DFT results

With DFT (r2SCAN), we obtain for trigonal TlCsGeF6 (P312) a formation energy per atom of -2.7 eV atom⁻¹.

With DFT (r2SCAN), we obtain for tetragonal Al2USi (P4/mmm) a number of electrons in occupied 6d states per U atom of 3.5, a centre of gravity of the occupied U 6d states with respect to the Fermi energy of -3.37 eV, a number of electrons in occupied 5f states per U atom of 3.0, a centre of gravity of the occupied U 5f states with respect to the Fermi energy of -0.97 eV, a number of electrons in occupied 3p states per Al atom of 1.7 and a centre of gravity of the occupied Al 3p states with respect to the Fermi energy of -3.36 eV.

With DFT (r2SCAN), we obtain for tetragonal Ru4MnZr5 (P4/mmm) a 4d-projected local density of states at the Fermi level per eV per zirconium atom of 0.42, a 3d-projected local density of states at the Fermi level per eV per manganese atom of 0.90 and a 4d-projected local density of states at the Fermi level per eV per ruthenium atom of 0.27.

Calculations on triclinic RbSbClF3 (P-1) with hybrid DFT (HSE06) yield a calculated minimum direct band gap of 5.36 eV, a calculated band gap with SOC of 5.22 eV and a calculated direct band gap with SOC of 5.31 eV.

Calculations on cubic Zn4MgGe (F-43m) with DFT (r2SCAN) yield an average net Bader charge per Mg atom of 1.56 e, an average net Bader charge per Zn atom of -0.28 e and an average net Bader charge per Ge atom of -0.43 e.

With hybrid DFT (HSE06), we obtain for tetragonal PuCaLi2F8 (I-4) a calculated band gap of 4.1 eV.

With DFT (r2SCAN), we obtain for ScHf2Ni4Si4 (Immm) a maximum ρλ over the transport axes of 30.4 ×10⁻¹⁶ Ω m².

Calculations on Eu4NiTi3O12 (P-1) with hybrid DFT (HSE06) yield a max. abs. magnetic moment per Eu atom (within atomic spheres) of 6.34 μ_B and a max. abs. magnetic moment per Ni atom (within atomic spheres) of 1.70 μ_B.